{"compound": "CuBeGaSe3", "space_group": "Cc", "system": "window: 150 450", "method": "HSE06", "Raman shift of the strongest line from 150 to 450 cm⁻¹ calculated with HSE06 [cm⁻¹]": 198, "absolute Raman efficiency of the dominant line in the 150 to 450 cm⁻¹ window at the HSE06 level [10⁻⁹ per cm and steradian]": 1177.1, "sum of HSE06 scattering efficiencies of all Raman peaks from 150 to 450 cm⁻¹ excluding longitudinal optical phonons [10⁻⁹ per cm and steradian]": 2965.2, "HSE06 peak area of the strongest Raman mode in the 150–450 cm⁻¹ region, normalized to the area of the entire spectrum [%]": 33, "ω_max(Γ) in HSE06 without LO-TO splitting [cm⁻¹]": 514}